Computed values

Nb2ScSi2 (100) [P4/mbm, tetragonal], 10.3 Å thick; PBEsol; N(E) within ~0.2 eV of E_F: 0.852 states/eV per atom
InLa3O6 [Cmc2_1, orthorhombic], substitutional cadmium impurity at the indium site (Cd_In), sublattice concentration 1/4; r²SCAN; cell spin magnetic moment: 1 μB; largest atomic spin magnetic moment: 0.532 μB
Ru7Mo3Nb4 [P2/m, monoclinic], substitutional tungsten impurity at the molybdenum site (W_Mo) (8-fold site), sublattice concentration 1/6; PBEsol; energy of substitution: -0.18 eV
InAuHf [P-6m2, hexagonal]; optB86b-vdW; N(E) within ~0.2 eV of E_F: 0.566 states/eV per atom; average band velocity magnitude at E_F: 4.820 10⁵ m/s
Hf4SeS [P-6m2, hexagonal]; r²SCAN; lattice constant a: 3.409 Å; unit cell dimension c: 11.99 Å
stannite HgCu2GeTe4 [I-42m, tetragonal]; HSE06; theoretical band gap: 0.35 eV
Pb4SnS2Se3 [Cm], (010) surface, 8.5 Å film; TM; IP: 4.42 eV
Ni2Pt3Y [P6/mmm, hexagonal]; r²SCAN; lattice constant a: 5.273 Å; unit cell dimension c: 4.035 Å
perovskite YTiO3 [Pnma]; PBE0-1/3; theoretical HOMO-LUMO energy gap ΔE_HL: 4.114 eV
hexagonal Ta2N [P-31m, trigonal], substitutional lead impurity at the tantalum site (Pb_Ta), sublattice concentration 1/18; PBEsol; energy of substitution: 4.83 eV
La2Ca3 [R-3m, rhombohedral], neutral calcium vacancy (V_Ca) (next to 9 Ca and 3 La), Ca-rich case, periodic cell with 35 atoms; HSE06 (remark: doubtful: it includes the strain energy of another functional's geometry); formation energy E_f: 1.23 eV
GaAlCu2Se2Te2 [C2, monoclinic]; HSE06; crystal density: 5.252 g/cc; nearest-neighbor distance averaged over all atoms: 2.494 Å; lattice constant a: 8.337 Å; lattice parameter b: 11.58 Å; unit cell dimension c: 5.877 Å; conventional-cell β: 134.8 deg